Within r²SCAN with HSE06 band edges, a Bi contact on BeTe(110) (remark: this method failed a lab check: a barrier's change between two contacts on one III–V crystal; this method failed a lab check: a barrier's change between two nitrides or other such compounds on Si or Ge) is found to have an electron barrier of 1.35 eV and a hole barrier of 1.06 eV.
Within r²SCAN+rVV10 with HSE06 band edges, a Pnma ZrPtGe(100) contact on Fm-3m CaO(100) (remark: this method failed a lab check: a barrier's change between two metals on one substrate) is found to have an electron barrier of 0.723 eV and a hole barrier of 4.59 eV.
a Pm-3m RuAl(100) contact on P42/mnm SnO2(110) was studied in r²SCAN+rVV10 with HSE06 band edges (remark: this method failed a lab check: a barrier's change between two metals on one substrate), where its electron barrier equals -0.148 eV and its hole barrier equals 3.00 eV.
a Pm-3m PrCd(100) contact on I4/mmm Cs2HgO2(001) was studied in r²SCAN+rVV10 with HSE06 band edges (remark: this method failed a lab check: a barrier's change between two metals on one substrate; 4f levels left out), where its electron barrier equals 1.33 eV and its hole barrier equals 2.07 eV.
a P-31m Ta2N(11-2-1) contact on P42/mnm SnO2(101) was studied in r²SCAN+rVV10 with HSE06 band edges (remark: this method failed a lab check: a barrier's change between two metals on one substrate), where its electron barrier equals -0.237 eV and its hole barrier equals 3.09 eV.
Within r²SCAN+rVV10 with HSE06 band edges, an I4/mmm TiAl3(112) contact on P21/c HfO2(10-1) (remark: this method failed a lab check: a barrier's change between two metals on one substrate) is found to have an electron barrier of 1.63 eV and a hole barrier of 4.04 eV.
a Ti5Ge3 contact on In2AsP(001) was studied in r²SCAN with HSE06 band edges (remark: this method failed a lab check: a barrier's change between two contacts on one III–V crystal; this method failed a lab check: a barrier's change between two nitrides or other such compounds on Si or Ge), where its electron barrier equals 0.0738 eV and its hole barrier equals 0.677 eV.
an I41md TaAs(001) contact on Pbca PdS2(001) was studied in r²SCAN+rVV10 with HSE06 band edges (remark: this method failed a lab check: a barrier's change between two metals on one substrate), where its electron barrier equals 0.573 eV and its hole barrier equals 0.333 eV.
Within r²SCAN+rVV10 with HSE06 band edges, a P63/mmc Hf3Al3C5(0001) contact on F-43m ZnTe(110) (remark: this method failed a lab check: a barrier's change between two metals on one substrate) is found to have an electron barrier of 1.22 eV and a hole barrier of 0.814 eV.
Within r²SCAN+rVV10 with HSE06 band edges, VS2/1L antimonene (remark: this method failed a lab check: a barrier's change between two contacts, against spectra) is found to have an electron barrier of 1.43 eV and a hole barrier of 0.0424 eV.
Within r²SCAN+rVV10 with HSE06 band edges, P63/mmc Lu(10-10) on Fm-3m LiCl(100) (remark: this method failed a lab check: a barrier's change between two metals on one substrate) is found to have an electron barrier of 2.70 eV and a hole barrier of 5.19 eV.
Within r²SCAN+rVV10 with HSE06 band edges, a Pm-3m PrCd(100) contact on Fm-3m KF(100) (remark: this method failed a lab check: a barrier's change between two metals on one substrate; 4f levels left out) is found to have an electron barrier of 0.438 eV and a hole barrier of 7.96 eV.